First-principles data

Q: What does PBEsol give for Sn₂Si₂CGe₃ (space group Amm2) (uniaxial strain ∥ [010]: +1.5%)?
A: The DOS within ~0.2 eV of EF is 0.190 states/eV per atom, the strain-induced change in total energy is 0.808 meV/atom and the uniaxial tensile stress (negative in compression) is 0.964 GPa.

Task: estimate the r2SCAN result for Sn₂Li₂C₃ (space group R3m) (biaxially strained by +0.8% in the (0001) plane).
Answer: DOS within ~0.2 eV of EF 0.322 states/eV per atom

Q: What does PBE give for Ta2Nb3C2N3 (space group Amm2) (-1% biaxial strain in the (001) plane)?
A: The DOS within ~0.2 eV of EF is 0.491 states/eV per atom, the strain-induced change in total energy is 5.141 meV/atom and the average in-plane stress (tensile positive) is -7.077 GPa.

Q: What does revPBE give for GaTe (space group P6₃/mmc) (cell parameters taken from GaSe)?
A: The DOS within ~0.2 eV of EF is 0.042 states/eV per atom.

Q: What does PBEsol give for β-AlLi (space group Fd3̄m)?
A: The DOS within ~0.2 eV of EF is 0.194 states/eV per atom and the mean Fermi velocity ⟨vF⟩ is 5.353 10⁵ m/s.

Task: estimate the LDA (VWN) result for Nb₃HfSi₄ (space group Pmmm) (12 GPa).
Answer: DOS within ~0.2 eV of EF 0.475 states/eV per atom

Q: What does r2SCAN give for SnGe₅ (space group I4̄m2)?
A: The DOS within ~0.2 eV of EF is 0.016 states/eV per atom.

Q: What does PBE give for Zr4CN3 (space group Pmmm)?
A: The DOS within ~0.2 eV of EF is 0.314 states/eV per atom.

Task: estimate the PBEsol result for WCuSr₂S₆ (space group Fm3̄m).
Answer: DOS within ~0.2 eV of EF 0.497 states/eV per atom

Task: estimate the WC result for Sn₂C₃Si₃ (space group Cm).
Answer: DOS within ~0.2 eV of EF 0.137 states/eV per atom

Task: estimate the r2SCAN result for SiGe (space group P6₃/mmc).
Answer: DOS within ~0.2 eV of EF 0.340 states/eV per atom, mean Fermi velocity ⟨vF⟩ 11.62 10⁵ m/s, polycrystalline shear modulus in the Voigt-Reuss-Hill approximation 33.67 GPa, E_Hill 88.82 GPa, energy per atom referenced to the P6̄m2 structure 431.4 meV/atom and VRH Poisson's ratio 0.319

Q: What does rev-vdW-DF2 give for Si3CSn2 (space group P3m1) (+4.5% biaxial strain in the (0001) plane)?
A: The DOS within ~0.2 eV of EF is 0.094 states/eV per atom, the strain-induced change in total energy is 40.06 meV/atom and the average in-plane stress (tensile positive) is 6.333 GPa.

Q: What does PBE give for Cu3Al5 (space group Pmm2) (-2.25% uniaxial strain along [001])?
A: The DOS within ~0.2 eV of EF is 0.337 states/eV per atom and the uniaxial tensile stress (negative in compression) is -1.711 GPa.

Q: What does AM05 give for GeSi₃C₆ (space group Cm)?
A: The DOS within ~0.2 eV of EF is 0.162 states/eV per atom.

Task: estimate the PBE result for Ni2GeSi (space group Pmm2).
Answer: DOS within ~0.2 eV of EF 0.310 states/eV per atom and mean Fermi velocity ⟨vF⟩ 5.847 10⁵ m/s

Task: estimate the PBEsol result for Ru₃MoV₂Si₃ (space group Amm2).
Answer: DOS within ~0.2 eV of EF 0.994 states/eV per atom